Computed values

| Compound | Case | Theory | Remark | Result |
|---|---|---|---|---|
| free-standing ZrO2 slab (parent phase: tetragonal P42/nmc, orientation: (110), cation layers: 6) | planes indexed in a 3.6 Å × 3.6 Å × 5.2 Å cell, peroxide-type O adatom coverage of 1 per 26 Å² cell on each face | r²SCAN+rVV10 | not checked against measurements; it may have no barrier to the lower form; only metastable | surface energy per unit area (mean of both faces, relative to the crystal and free O2 at 0 K) 1.99 J m-2; relative energy ΔE taking the bulk m-phase (P21/c) and isolated O2 at 0 K as zero 608.5 meV per cation; energy change on O2 uptake by the bare film to form peroxide, per oxygen atom added (negative if favored) -0.243 eV; E_rel with respect to the lowest minimum located for this film 80 meV per cation; absolute difference in E_vac between the top and bottom surfaces 0.00 eV; IE shift vs. bare film (from bulk Ev, avg. of both faces) 0.00 eV |
| Pca2_1 Hf0.5Zr0.5O2 (010) slab in vacuum (4 cation layers) | polar axis c, Hf and Zr in alternate planes, in-plane lattice relaxed, with areas as cut, bare | HSE06 on r²SCAN+rVV10 geometries | not checked against measurements | surface energy per unit area (mean of both faces) 1.78 J m-2; ΔE vs. bulk monoclinic (P21/c) 802.6 meV per cation; bulk energy difference ΔE, parent phase minus monoclinic (P21/c) phase 66.5 meV per cation; absolute difference in E_vac between the top and bottom surfaces 0.00 eV |
| Pca2_1 HfO2 (100) slab in vacuum (6 cation layers) | polar c axis, 2×1 supercell, clean surfaces | one-shot HSE06 on r²SCAN+rVV10 orbitals and geometries | not checked against measurements | surface energy per unit area (mean of both faces) 1.53 J m-2; ΔE vs. bulk monoclinic (P21/c) 474.1 meV per cation; bulk energy difference ΔE, parent phase minus monoclinic (P21/c) phase 71.9 meV per cation |